Calculated properties

[r2SCAN+rVV10] ScB2(10-11) grown on rhombohedral Ga2O3(0001) (remark: this method failed a lab check: work of separation): separation work = 2.25 J/m2
[HSE06 with r2SCAN's spin-orbit shift] 1L-BN/1L-MoSTe: theoretical band gap of MoSTe = 1.49 eV, theoretical band gap of BN = 5.65 eV
[r2SCAN+rVV10 with HSE06 band edges] BiOI(001) with an Al(100) overlayer (remark: this method failed a lab check: a barrier's change between two metals on one substrate): E_c − E_F at the interface = -0.356 eV, E_F − E_v at the interface = 2.37 eV
[r2SCAN+rVV10] Al5C3N(0001) grown on InP(110): separation work = 0.506 J/m2, closest atomic contact across the interface = 2.50 Å, interfacial dipole shift = -0.592 eV
[r2SCAN+rVV10] F-43m InAs(110) on C2/m Y2Si2O7(110): separation work = 0.476 J/m2, closest atomic contact across the interface = 2.24 Å, interfacial dipole shift = 0.494 eV
[r2SCAN+rVV10] Ag(111) grown on PtS(101): closest atomic contact across the interface = 2.42 Å, interfacial dipole shift = -0.750 eV
[r2SCAN+rVV10] Sb(0001) grown on CaMg2Bi2(0001) (remark: this method failed a lab check: work of separation): separation work = 0.434 J/m2
[HSE06 with spin–orbit coupling] In0.1875Al0.125Ga0.6875As/Al0.0625Ga0.9375As0.9375Sb0.0625 on a (001) GaAs substrate: CBM of Al0.0625Ga0.9375As0.9375Sb0.0625 relative to In0.1875Al0.125Ga0.6875As = 0.0678 eV, VBM of In0.1875Al0.125Ga0.6875As relative to Al0.0625Ga0.9375As0.9375Sb0.0625 = -0.0713 eV, theoretical band gap of In0.1875Al0.125Ga0.6875As = 1.23 eV, theoretical band gap of Al0.0625Ga0.9375As0.9375Sb0.0625 = 1.23 eV
[r2SCAN+rVV10] TmAu(111) grown on SrS(100): closest atomic contact across the interface = 2.70 Å, interfacial dipole shift = 0.697 eV
[r2SCAN+rVV10 with HSE06 band edges] Ta3N5(110)/AlN(11-20) junction: VBM of Ta3N5 relative to AlN = 0.472 eV, CBM of Ta3N5 relative to AlN = -2.94 eV
[r2SCAN+rVV10] Pm-3m YbHg(110) on Fm-3m Cu(100), fit 4: separation work = 2.45 J/m2, closest atomic contact across the interface = 2.65 Å, contact potential difference Φ(YbHg) − Φ(Cu) = -1.21 eV
[r2SCAN+rVV10] ε-GaSe(0001) grown on hexagonal GaN(0001)A: separation work = 0.199 J/m2, closest atomic contact across the interface = 1.82 Å, interfacial dipole shift = 0.0144 eV
[r2SCAN+rVV10 with HSE06 band edges] R-3m Bi2Te3(0001) on Pm-3m TlBr(110): VBM of Bi2Te3 relative to TlBr = 0.204 eV, CBM of Bi2Te3 relative to TlBr = -1.38 eV
[r2SCAN, without spin-orbit coupling, over all directions] Ruddlesden-Popper barium orthostannate: electron effective mass = 0.41 m0
[r2SCAN+rVV10] CuScS2(11-20) grown on Bi2OS2(001): separation work = 0.562 J/m2, closest atomic contact across the interface = 2.69 Å, interfacial dipole shift = 0.105 eV
[r2SCAN+rVV10] Os(0001) on SrHfO3(001): interlayer distance at the interface = 1.69 Å